Task: estimate the scalar-relativistic LDA result for an isolated W⁰–Pb⁰ atom pair (lowest electronic state found, relative to the separated-atom limit) (remark: not checked against measurements).
Answer: interaction energy (1 Å apart) 344.2 eV and interaction energy (1.1 Å apart) 219.7 eV

Task: estimate the DD-RSH-CAM result for interstitial Ta in disilicon dinitride oxide (Cmc2₁) (remark: a lower state may be missing; spin-orbit coupling matters here, and is left out; less sure for a partly filled d or f shell; a charge may not be stable; an unsure finite-size correction; the carriers may be the host's own; the host's gap may be too wide; this method missed its lab check).
Answer: transition level above valence band (-3/-5) 8.10 eV and transition level below conduction band (-3/-5) 0.01 eV

Q: What does RPBE ΔSCF on r²SCAN+rVV10 geometries give for a C atom (in C8H23N4Zr; bonded to H and N, and to 3 W of the surface) of reacted Zr(NMe2)4 (split into C8H23N4Zr (on W) and H (on W)) on clean W(110) surface (coverage = 0.88/nm2) (remark: not checked against measurements; other products may be lower)?
A: The core-level C 1s binding-energy shift (relative to C bonded to 3 H and N in gaseous Zr(NMe2)4, after adding the adsorbate-free surface's work function) is -1.71 eV.

Task: estimate the LDA result for a bilayer of α-In2Se3 (fourfold side up) on α-In2Se3 (fourfold side down) sliding from AbBcA BaCcB to AbBcA CbAaC stacking (at +1% biaxial strain, sites lettered from the bottom, anions in capitals) (remark: the same calculation in r2SCAN+rVV10 missed its lab check).
Answer: width of a shear domain wall (Frenkel-Kontorova model) 2.97 nm

Q: What does harmonic transition-state theory on optB88-vdW//rev-vdW-DF2 give for the reaction cyclo[CCH(O)CH2CH2CHCH]* + O* → cyclo[CCH(O)CH2CHCHCH]* + OH* on Ru(10-11) (remark: the same calculation in rev-vdW-DF2 missed its lab check on barriers)?
A: The log10 of the forward rate constant in s⁻¹ (200 °C, per site at unit coverages) is -1.1, the log10 of the forward rate constant in s⁻¹ (300 °C, per site at unit coverages) is 1.5, the log10 of the forward rate constant in s⁻¹ (400 °C, per site at unit coverages) is 3.2 and the log10 of the backward rate constant in s⁻¹ (300 °C, per site at unit coverages) is 2.5.

Q: What does LDA give for zinc blende GaN with Be on 4.17% of the cation sites and O on 4.17% of the anion sites (stress-free, one quasi-random Ga46Be2N46O2 cell) (remark: the same calculation in HSE06 missed its lab check)?
A: The calculated band gap (counting any defect levels) is 2.0 eV.

Task: estimate the PBEsol on HSE06 geometries result for a S-on-O substitution in α-quartz silica (charge +1, spin 1/2, about C1 symmetry, nucleus: O with 2 Si at 1.62 Å, 3.11 Å from the atom with the most spin).
Answer: isotropic ¹⁷O hyperfine coupling a -9.02 MHz, axial ¹⁷O hyperfine coupling b (A∥ = a + 2b) -5.20 MHz, quadrupole coupling eQVzz/h of ¹⁷O -4.94 MHz and net spin on the atom (in its Voronoi cell) 0.034 electrons

Q: What does HSE06 on r²SCAN+rVV10 geometries give for polar orthorhombic Hf₀.₅Zr₀.₅O₂ with Ti substituting for 6.25% of the cations (uniform cation-plane-crossing switching path through Pbcm (oxygen crosses), (111) film, ε_biax = -1%, one quasirandom Hf₁₅Zr₁₅Ti₂O₆₄ cell)?
A: The calculated band gap (at the transition state) is 4.8 eV.

Q: What does ωB97M-V//ωB97X-D3(BJ) give for the gas-phase dissociative ionization e⁻ + POBr3 → PBr3 + O⁺ + 2 e⁻ (remark: not checked against measurements)?
A: The thermochemical threshold energy at 0 K is 18.82 eV.

Task: estimate the r²SCAN-D4//PBE0-D3(BJ) result for the gas-phase reaction Sc(OtBu)3 + NH3 → Sc(NH2)(OtBu)2 + tBuOH (remark: not checked against measurements; the saddle lies below the separated products; the reactants first form a complex; the barrier from the reactants' complex may be much higher).
Answer: activation enthalpy at 298 K (one step, from separated reactants) -35.4 kJ/mol

Q: What does r²SCAN+rVV10 give for the removal of one surface atom as Ru(g) on N-adsorbed RuAl(110) (θ = 12.0 N/nm², initially adsorbate-free surface) (in-plane supercell area: 1.00 nm2) (remark: not checked against measurements; a rebuilt layer, which a real surface needn't reach; an upper bound; r2SCAN+rVV10's magnetism here may be an artefact)?
A: The removal energy (at the easiest site found, with any ligands taken from the surface) is 7.43 eV.

Q: What does r²SCAN+rVV10 give for N_Se defect in a free-standing InSe monolayer (remark: not checked against measurements)?
A: The formation energy when neutral (from N2 gas and solid Se) is 2.86 eV.

Q: What does transition-state theory on RPBE//r²SCAN+rVV10 give for the reaction SnH2* → SnH* + H* (decomposition of an adsorbed fragment; the group's H moves to a surface Si atom that is bonded to its site) bridging neighbouring atoms of two dimers in one row (Si and Si) on (001)-(2×1) surface of Si, clean away from the reaction site (2.36 nm² simulation cell) (remark: r2SCAN+rVV10 missed its lab check on barriers; a state with two lone dangling bonds may have a lower, spin-polarized form)?
A: The log10 of the rate constant of crossing the barrier in s⁻¹ (400 °C) is 10.4, the log10 of the rate constant of crossing the barrier in s⁻¹ (600 °C) is 11.0, the log10 of the rate constant of crossing the barrier in s⁻¹ (800 °C) is 11.3 and the log10 of the rate constant of crossing the barrier in s⁻¹ (1000 °C) is 11.6.

Q: What does ωB97M-V//r²SCAN+rVV10 give for tetrakis(tert-butoxo)hafnium adsorbed on amorphous Si₃N₄ film surface with NH₂ and NH site densities of 4.3 and 4.3 nm⁻², respectively (2.33 nm² periodic slab model) (remark: not checked against measurements; one patch of a glass that a learned potential made; the slab has a lower form)?
A: The molecular adsorption energy (negative if bound) is -1.70 eV.

Task: estimate the r2SCAN result for an O atom (bonded to 1 In and 3 Zn; 3.12 Å from the defect) at interstitial H (charge -1; as H on metal; nearest metals Zn at 1.6 Å, In at 2.1 Å, Ga at 2.3 Å, Ga at 2.9 Å and Ga at 3.0 Å) in amorphous InGaZnO4 (cooled at 270 K/ps) (remark: not checked against measurements; a learned potential made the glass; usually not the lowest form at this charge; without the cell's charged background, about 0.2 eV higher per unit of positive charge; with the core hole its sign may differ).
Answer: initial-state O 1s binding-energy shift (relative to its element's mean in the defect-free film) -0.24 eV and initial-state O 1s binding-energy shift (relative to the same atom without the defect) -0.09 eV

Task: estimate the ωB97M-V//ωB97X-D3(BJ) result for the gas-phase dissociation SiF3(OMe)⁺ → SiF2(OMe) + F⁺ (remark: not checked against measurements).
Answer: dissociation energy at 0 K 13.34 eV